First-principles data

Q: What does DD-PBE0 give for K$_{2}$NaTiOF$_{5}$ (I4mm)?
A: The computed VBM–CBM gap is 9.05 eV.

Q: What does HSE give for Hf$_{2}$Pb (I4/mcm)?
A: The cell volume per atom is 22.8 A^3/atom.

Q: What does HSE06@PBE give for LiHS (Pmc2$_{1}$)?
A: The computed smallest valence-to-conduction band gap at the same k-point is 4.556 eV.

Task: estimate the r²SCAN result for PdNi$_{3}$Au$_{3}$In$_{3}$ (P3m1) ((0001) plane strained biaxially by -1.6%).
Answer: electronic DOS in a window of about ±0.2 eV centered on the Fermi energy 0.482 states/eV per atom, E$_{strain}$ 6.395 meV/atom and mean in-plane normal stress in the tension-positive convention -3.738 GPa

Q: What does GW (G0W0 from HSE06) give for MgRh$_{2}$S$_{4}$ (Fd$\bar{3}$m)?
A: The computed VBM–CBM gap is 2.10 eV.

Task: estimate the AM05 result for cubic Laves phase PuNi$_{2}$ (remark: doubtful: the run may have ended in a false, metastable or unconverged electronic or spin state).
Answer: electronic DOS in a window of about ±0.2 eV centered on the Fermi energy 3.132 states/eV per atom and largest local spin magnetic moment μ$_{spin}$ 0.000 Bohr magnetons

Task: estimate the r²SCAN result for ZnSiO3 (Cmcm).
Answer: E$_{f}$ -2.22 eV per atom
Experimentally, ZnSiO3 (phase not stated) has a formation enthalpy of -1260 kJ/mol (298 K).

Q: What does HSE06+D3(BJ) give for TaS$_{2}$ (R$\bar{3}$m) (P = 2 GPa)?
A: The electronic DOS in a window of about ±0.2 eV centered on the Fermi energy is 0.371 states/eV per atom and the mean carrier speed at the Fermi energy is 6.918 10⁵ m/s.

Task: estimate the optPBE-vdW result for ZrMoSi (P$\bar{6}$2m) (remark: doubtful: it includes the strain energy of another functional's geometry).
Answer: E$_{f}$ -0.59 eV per atom

Task: estimate the GGA-PBEsol result for BeNi$_{2}$Si (P4/mmm).
Answer: cell volume per atom 9.8 A^3/atom

Q: What does r²SCAN+D3(BJ) give for HfTi$_{4}$S$_{10}$ (P$\bar{3}$m1) ((0001) plane strained biaxially by -3%)?
A: The cell volume per atom is 18.7 A^3/atom.

Q: What does r²SCAN give for InAl5NSb5 (P3m1)?
A: The electronic DOS in a window of about ±0.4 eV centered on the Fermi energy is 0.098 states/eV per atom.

Task: estimate the PBEsol+SOC result for AmOCl (P4/nmm) (+2.25% [110] uniaxial strain).
Answer: magnetization M 1.89 μB/atom

Task: estimate the r²SCAN+D3(BJ) result for C$_{7}$H$_{8}$N$_{4}$S (P2$_{1}$) ((001) biaxial strain, ε$_{∥}$ = -3%, ε$_{⊥}$ = 0).
Answer: E$_{strain}$ 2.031 meV/atom and mean in-plane normal stress in the tension-positive convention -1.255 GPa

Task: estimate the WC result for HfGeSi$_{4}$N$_{8}$ (Pm).
Answer: electron effective mass m* 0.82 m0

Q: What does MGGAC give for Ga$_{3}$AlN$_{3}$As (Pm)?
A: The electronic DOS in a window of about ±0.2 eV centered on the Fermi energy is 0.021 states/eV per atom.

Task: estimate the GGA-PBEsol result for Cr$_{8}$Co (I4/mmm) ((001) plane strained biaxially by +4.5%).
Answer: computed VBM–CBM gap 0.00 eV

Task: estimate the GAM result for Ir$_{5}$Ni (P4/mmm) (constrained to the Ir$_{5}$Pt lattice).
Answer: electronic DOS in a window of about ±0.2 eV centered on the Fermi energy 1.376 states/eV per atom

Task: estimate the SG4 result for gamma TiAl.
Answer: Debye temperature derived from elastic moduli 560.4 K

Q: What does HSE give for the barium calcium oxide BaCaO2 (P4/nmm)?
A: The computed smallest valence-to-conduction band gap at the same k-point is 3.639 eV and the median optical transition energy E$_{med}$ is 8.898 eV.

Task: estimate the PET-MAD-S 1.6 (machine-learned potential) result for Rb$_{2}$MgGeS$_{4}$ (I$\bar{4}$2m).
Answer: cell volume per atom 26.1 A^3/atom

Q: What does GGA-PBEsol give for WCr$_{2}$PtP (P4/mmm)?
A: The bulk elastic modulus is 155 GPa.

Task: estimate the HSE result for CrMo3C2N2 (P-6m2).
Answer: computed VBM–CBM gap 0.00 eV

Q: What does r²SCAN+D3(BJ) give for C$_{2}$H$_{9}$N$_{11}$O$_{8}$ (C2/c) (P = 1.5 GPa)?
A: The computed smallest valence-to-conduction band gap at the same k-point is 3.294 eV.